Calculated properties

ωB97M-V/SMD//B3LYP-D4 with no outer waters predicts that the aqueous conversion of [Cu(C3H2O4)2(H2O)]²⁻ (square pyramidal, doublet, ligand bound by 4 carboxyl O) to [Cu(C3H2O4)2(H2O)2]²⁻ (square pyramidal, doublet, ligand bound by 3 carboxyl O) (balanced by liquid water; ligand, in any protonation state: malonate) (remark: not checked against measurements) has a standard Gibbs free energy change at 25 °C of 23.0 kJ mol⁻¹.

ωB97M-V/SMD//B3LYP-D4 with no outer waters predicts that the aqueous conversion of [MoOCl2(H2O)3] (distorted octahedral, singlet) to [MoCl2(OH)2(H2O)2] (octahedral, triplet) (balanced by liquid water) (remark: not checked against measurements) has a standard Gibbs free energy change at 25 °C of 4.7 kJ mol⁻¹.

ωB97M-V/SMD//B3LYP-D4 with no outer waters predicts that the aqueous conversion of [Cu(CO3)(H2O)4] (distorted octahedral, doublet, ligand bound by 2 O) to [Cu(CO3)(H2O)2] (square planar, doublet, ligand bound by 2 O) (balanced by liquid water; ligand, in any protonation state: carbonate) (remark: not checked against measurements) has a standard Gibbs free energy change at 25 °C of 1.1 kJ mol⁻¹.

LC-ωPBE-D3(BJ)/SMD//B3LYP-D4 with no outer waters predicts that the aqueous conversion of [Zn(CH3S)(H2O)4]⁺ (distorted trigonal bipyramidal, singlet, ligand bound by 1 thiol S) to [Zn(CH3S)(H2O)3]⁺ (tetrahedral, singlet, ligand bound by 1 thiol S) (balanced by liquid water; ligand, in any protonation state: methanethiolate) (remark: not checked against measurements) has a standard Gibbs free energy change at 25 °C of -9.9 kJ mol⁻¹.

ωB97M-V/SMD//B3LYP-D4 with no outer waters predicts that the aqueous conversion of [Zr(NO3)(OH)3(H2O)2] (distorted octahedral, singlet, ligand bound by 1 O) to [Zr(NO3)(OH)3(H2O)] (octahedral, singlet, ligand bound by 2 O) (balanced by liquid water; ligand, in any protonation state: nitrate) (remark: not checked against measurements) has a standard Gibbs free energy change at 25 °C of 0.3 kJ mol⁻¹.

r2SCAN-D4/SMD//B3LYP-D4 with no outer waters gives the aqueous conversion of [MoO2F3(H2O)]⁻ (distorted octahedral, singlet) to [MoO2F3]⁻ (trigonal bipyramidal, singlet) (balanced by liquid water) (remark: not checked against measurements) a standard Gibbs free energy change at 25 °C of -2.8 kJ mol⁻¹.

LC-ωPBE-D3(BJ)/SMD//B3LYP-D4 with no outer waters gives the aqueous conversion of [CoCl5(OH)]³⁻ (octahedral, singlet) to [CoCl5(OH)]³⁻ (octahedral, quintet) (remark: not checked against measurements; a closed shell was kept, though an open one is lower) a standard Gibbs free energy change at 25 °C of -11.9 kJ mol⁻¹.

ωB97M-V/SMD//B3LYP-D4 with no outer waters predicts that the aqueous conversion of [Ce(C2H5NO2)(OH)(H2O)5]³⁺ (distorted dodecahedral, singlet, ligand bound by 2 carboxyl O, protonated at amine N) to [Ce(C2H5NO2)(OH)(H2O)6]³⁺ (dodecahedral, singlet, ligand bound by 1 carboxyl O, protonated at amine N) (balanced by liquid water; ligand, in any protonation state: glycinate) (remark: not checked against measurements) has a standard Gibbs free energy change at 25 °C of 9.9 kJ mol⁻¹.

r2SCAN-D4/SMD//B3LYP-D4 with no outer waters predicts that the aqueous conversion of [InF5(H2O)]²⁻ (octahedral, singlet) to [InF5]²⁻ (trigonal bipyramidal, singlet) (balanced by liquid water) (remark: not checked against measurements) has a standard Gibbs free energy change at 25 °C of 7.9 kJ mol⁻¹.

ωB97M-V/SMD//B3LYP-D4 with no outer waters gives the aqueous conversion of [Fe(CN)3(H2O)3]⁻ (octahedral, quintet, ligand bound by 3 C) to [Fe(CN)3(H2O)2]⁻ (trigonal bipyramidal, quintet, ligand bound by 3 C) (balanced by liquid water; ligand, in any protonation state: cyanide) (remark: not checked against measurements; a species may have a lower form) a standard Gibbs free energy change at 25 °C of -5.7 kJ mol⁻¹.

PBE0-D3(BJ)/SMD//B3LYP-D4 with no outer waters gives the aqueous conversion of [Mg(H3SiO4)(H2O)5]⁺ (octahedral, singlet, ligand bound by 1 O, protonated at O ×3) to [Mg(H3SiO4)(H2O)4]⁺ (octahedral, singlet, ligand bound by 1 O and 1 OH, protonated at O ×2 and coordinated O) (balanced by liquid water; ligand, in any protonation state: silicate) (remark: not checked against measurements) a standard Gibbs free energy change at 25 °C of 14.4 kJ mol⁻¹.

r2SCAN-D4/SMD//B3LYP-D4 with no outer waters gives the aqueous conversion of [MoF2(OH)4]²⁻ (octahedral, triplet) to [MoOF2(OH)2]²⁻ (trigonal bipyramidal, singlet) (balanced by liquid water) (remark: not checked against measurements) a standard Gibbs free energy change at 25 °C of 58.4 kJ mol⁻¹.

LC-ωPBE-D3(BJ)/SMD//B3LYP-D4 with no outer waters gives the aqueous conversion of [Y(HO2)2(H2O)5]⁺ (distorted tricapped trigonal prismatic, singlet, ligand bound by 2 O and 2 OH, protonated at coordinated O ×2) to [Y(HO2)2(H2O)4]⁺ (dodecahedral, singlet, ligand bound by 2 O and 2 OH, protonated at coordinated O ×2) (balanced by liquid water; ligand, in any protonation state: peroxide) (remark: not checked against measurements) a standard Gibbs free energy change at 25 °C of -18.3 kJ mol⁻¹.

LC-ωPBE-D3(BJ)/SMD//B3LYP-D4 with no outer waters predicts that the aqueous conversion of [Bi(NH3)4(H2O)4]³⁺ (distorted dodecahedral, singlet) to [Bi(NH3)4(H2O)]³⁺ (square pyramidal, singlet) (balanced by liquid water) (remark: not checked against measurements) has a standard Gibbs free energy change at 25 °C of -13.1 kJ mol⁻¹.

LC-ωPBE-D3(BJ)/SMD//B3LYP-D4 with no outer waters gives the aqueous conversion of [Ti(H2PO2)(OH)3(H2O)2] (distorted octahedral, singlet, ligand bound by 1 O) to [Ti(H2PO2)(OH)3] (tetrahedral, singlet, ligand bound by 1 O) (balanced by liquid water; ligand, in any protonation state: hypophosphite) (remark: not checked against measurements) a standard Gibbs free energy change at 25 °C of 6.7 kJ mol⁻¹.

ωB97M-V/SMD//B3LYP-D4 with 12 explicit outer waters and a learned potential's vibrations predicts that the aqueous conversion of [Co(HO2)3(H2O)3]⁻ (octahedral, quartet, ligand bound by 3 O, protonated at O ×3) to [Co(HO2)3(H2O)2]⁻ (trigonal bipyramidal, quartet, ligand bound by 3 O, protonated at O ×3) (balanced by liquid water; ligand, in any protonation state: peroxide) (remark: not checked against measurements; unsure by about 10 kJ/mol) has a standard Gibbs free energy change at 25 °C of 2.0 kJ mol⁻¹.

ωB97M-V/SMD//B3LYP-D4 with 12 explicit outer waters and a learned potential's vibrations predicts that the aqueous conversion of [Al(H2P2O7)(H2O)5]⁺ (octahedral, singlet, ligand bound by 1 phosphoryl O, protonated at phosphoryl O ×2) to [Al(H2P2O7)(H2O)4]⁺ (octahedral, singlet, ligand bound by 2 phosphoryl O, protonated at phosphoryl O ×2) (balanced by liquid water; ligand, in any protonation state: pyrophosphate) (remark: not checked against measurements; unsure by about 10 kJ/mol) has a standard Gibbs free energy change at 25 °C of 3.0 kJ mol⁻¹.

ωB97M-V/SMD//B3LYP-D4 with no outer waters gives the aqueous conversion of [Cu(C4H13N3)(H2O)2]²⁺ (square pyramidal, doublet, ligand bound by 3 amine N) to [Cu(C4H13N3)(H2O)3]²⁺ (octahedral, doublet, ligand bound by 3 amine N) (balanced by liquid water; ligand, in any protonation state: diethylenetriamine) (remark: not checked against measurements) a standard Gibbs free energy change at 25 °C of 4.7 kJ mol⁻¹.

ωB97M-V/SMD//B3LYP-D4 with 12 explicit outer waters and a learned potential's vibrations gives the aqueous conversion of [PbF(OH)(H2O)2] (seesaw, singlet) to [PbF(OH)(H2O)] (trigonal pyramidal, singlet) (balanced by liquid water) (remark: not checked against measurements; unsure by about 10 kJ/mol) a standard Gibbs free energy change at 25 °C of 12.0 kJ mol⁻¹.

r2SCAN-D4/SMD//B3LYP-D4 with no outer waters gives the aqueous conversion of [Hg(NO3)(H2O)5]⁺ (octahedral, singlet, ligand bound by 1 O) to [Hg(NO3)(H2O)3]⁺ (trigonal bipyramidal, singlet, ligand bound by 2 O) (balanced by liquid water; ligand, in any protonation state: nitrate) (remark: not checked against measurements) a standard Gibbs free energy change at 25 °C of 5.5 kJ mol⁻¹.

PBE0-D3(BJ)/SMD//B3LYP-D4 with no outer waters gives the aqueous conversion of [In(H3SiO4)(OH)(H2O)4]⁺ (octahedral, singlet, ligand bound by 1 O, protonated at O ×3) to [In(H3SiO4)(OH)(H2O)5]⁺ (pentagonal bipyramidal, singlet, ligand bound by 1 O, protonated at O ×3) (balanced by liquid water; ligand, in any protonation state: silicate) (remark: not checked against measurements) a standard Gibbs free energy change at 25 °C of 21.3 kJ mol⁻¹.

ωB97M-V/SMD//B3LYP-D4 with no outer waters predicts that the aqueous conversion of [Ti(C2H7O7P2)(OH)(H2O)3]²⁺ (octahedral, singlet, ligand bound by 2 phosphoryl O, protonated at alcohol O and phosphoryl O ×3) to [Ti(C2H6O7P2)(H2O)5]²⁺ (pentagonal bipyramidal, singlet, ligand bound by 2 phosphoryl O, protonated at alcohol O and phosphoryl O ×2) (balanced by liquid water; ligand, in any protonation state: 1-hydroxyethane-1,1-diphosphonate) (remark: not checked against measurements) has a standard Gibbs free energy change at 25 °C of 47.2 kJ mol⁻¹.

ωB97M-V/SMD//B3LYP-D4 with 12 explicit outer waters and a learned potential's vibrations predicts that the aqueous conversion of [Mn(NH3)2(OH)(H2O)3]⁺ (octahedral, sextet) to [Mn(NH3)2(OH)(H2O)2]⁺ (trigonal bipyramidal, sextet) (balanced by liquid water) (remark: not checked against measurements; unsure by about 10 kJ/mol) has a standard Gibbs free energy change at 25 °C of 20.0 kJ mol⁻¹.

PBE0-D3(BJ)/SMD//B3LYP-D4 with no outer waters gives the aqueous conversion of [GaF2(OH)(H2O)3] (octahedral, singlet) to [GaF2(OH)(H2O)2] (trigonal bipyramidal, singlet) (balanced by liquid water) (remark: not checked against measurements) a standard Gibbs free energy change at 25 °C of -13.7 kJ mol⁻¹.

PBE0-D3(BJ)/SMD//B3LYP-D4 with no outer waters predicts that the aqueous conversion of [Hf(HO2)2(O2)(OH)2]²⁻ (distorted pentagonal bipyramidal, singlet, ligand bound by 4 O and 1 OH, protonated at O and coordinated O) to [Hf(HO2)(O2)2(OH)]²⁻ (pentagonal bipyramidal, singlet, ligand bound by 5 O and 1 OH, protonated at coordinated O) (balanced by liquid water; ligand, in any protonation state: peroxide) (remark: not checked against measurements) has a standard Gibbs free energy change at 25 °C of -3.9 kJ mol⁻¹.

ωB97M-V/SMD//B3LYP-D4 with 12 explicit outer waters and a learned potential's vibrations predicts that the aqueous conversion of [Cu(C2H2N3)(H2O)4]⁺ (square pyramidal, doublet, ligand bound by 1 ring N) to [Cu(C2H2N3)(H2O)5]⁺ (octahedral, doublet, ligand bound by 1 ring N) (balanced by liquid water; ligand, in any protonation state: 1,2,3-triazole) (remark: not checked against measurements; unsure by about 10 kJ/mol) has a standard Gibbs free energy change at 25 °C of 8.0 kJ mol⁻¹.

PBE0-D3(BJ)/SMD//B3LYP-D4 with no outer waters gives the aqueous conversion of [MoO2(C4H4O6)(OH)(H2O)]⁻ (distorted octahedral, singlet, ligand bound by 1 alcohol O and 1 carboxyl O, protonated at alcohol O and carboxyl O) to [MoO2(C4H4O6)(OH)]⁻ (square pyramidal, singlet, ligand bound by 1 alcohol O and 1 carboxyl O, protonated at alcohol O and carboxyl O) (balanced by liquid water; ligand, in any protonation state: L-tartrate) (remark: not checked against measurements) a standard Gibbs free energy change at 25 °C of -11.4 kJ mol⁻¹.

r2SCAN-D4/SMD//B3LYP-D4 with no outer waters gives the aqueous conversion of [Pb(H2O)6]²⁺ (distorted pentagonal pyramidal, singlet) to [Pb(H2O)3]²⁺ (trigonal pyramidal, singlet) (balanced by liquid water) (remark: not checked against measurements) a standard Gibbs free energy change at 25 °C of 7.3 kJ mol⁻¹.

ωB97M-V/SMD//B3LYP-D4 with no outer waters predicts that the aqueous conversion of [Zn(C2O4)2(H2O)]²⁻ (trigonal bipyramidal, singlet, ligand bound by 4 carboxyl O) to [Zn(C2O4)2(H2O)2]²⁻ (octahedral, singlet, ligand bound by 4 carboxyl O) (balanced by liquid water; ligand, in any protonation state: oxalate) (remark: not checked against measurements) has a standard Gibbs free energy change at 25 °C of 4.8 kJ mol⁻¹.

LC-ωPBE-D3(BJ)/SMD//B3LYP-D4 with no outer waters predicts that the aqueous conversion of [Ge(HPO4)(OH)3]⁻ (tetrahedral, singlet, ligand bound by 1 phosphoryl O, protonated at phosphoryl O) to [Ge(H2PO4)(OH)4(H2O)]⁻ (octahedral, singlet, ligand bound by 1 phosphoryl O, protonated at phosphoryl O ×2) (balanced by liquid water; ligand, in any protonation state: phosphate) (remark: not checked against measurements) has a standard Gibbs free energy change at 25 °C of 40.3 kJ mol⁻¹.

PBE0-D3(BJ)/SMD//B3LYP-D4 with no outer waters gives the aqueous conversion of [Ni(NH3)4(H2O)2]²⁺ (octahedral, triplet) to [Ni(NH3)4]²⁺ (square planar, singlet) (balanced by liquid water) (remark: not checked against measurements) a standard Gibbs free energy change at 25 °C of 46.5 kJ mol⁻¹.

ωB97M-V/SMD//B3LYP-D4 with 12 explicit outer waters and a learned potential's vibrations predicts that the aqueous conversion of [AsO2(HO2)(OH)]⁻ (tetrahedral, singlet, ligand bound by 1 O, protonated at O) to [As(HO2)(OH)5]⁻ (octahedral, singlet, ligand bound by 1 O, protonated at O) (balanced by liquid water; ligand, in any protonation state: peroxide) (remark: not checked against measurements; unsure by about 10 kJ/mol) has a standard Gibbs free energy change at 25 °C of 25.0 kJ mol⁻¹.